DFT results

With DFT-r2SCAN, we obtain for B₄C₂Ni₄ThY [No. 65] a mean nearest-neighbour (NN) distance of yttrium for a coordination number of 4 of 2.552 angstrom.
With PBE+D3(BJ), we obtain for I₂LaO₂Y [No. 74] a mean nearest-neighbour (NN) distance of yttrium for a coordination number of 4 of 2.242 angstrom.